DFT results

1. the gas-phase abstraction Zn(C2H5)2 + CH3 → Zn(C2H4)(C2H5) + CH4: ωB97X-D3(BJ) charge on Zn in the first product from Hirshfeld population analysis 0.46 e, distance between the newly bonded C and H atoms in the second product 1.10 angstrom, second-product Mayer bond order for the newly created C–H bond 1.00, C Hirshfeld charge (product 2) -0.17 e